DFT results

RPBE on r2SCAN geometries predicts that vacancy-assisted Ti migration in OsAl (Pm-3m, cubic) (initial Ti substitution on the Os sublattice with an Os vacancy, most stable pair places Ti on an Al site, chemical-potential bounds set by the pure elements or zero vacancy formation energy, no other compounds considered) (remark: the same calculation in r2SCAN missed its lab check; an upper bound; diffusion in real samples may be far faster) has an activation energy for diffusion including vacancy formation in the osmium-rich limit of 3.80 eV and an activation energy for diffusion including vacancy formation in the aluminum-rich limit of 3.08 eV.
LC-ωPBE-D3(BJ)/SMD//B3LYP-D4 gives the H2O2 + GeF(OH)(GeH3)2 reaction yielding H2O + GeF(OH)(GeH3)(OGeH3) in water (undissociated species, c = 1 mol/L, pure H2O as implicit solvent only) (remark: checked against only a few measurements) a Gibbs free energy of reaction at 25 °C of -374.9 kJ/mol.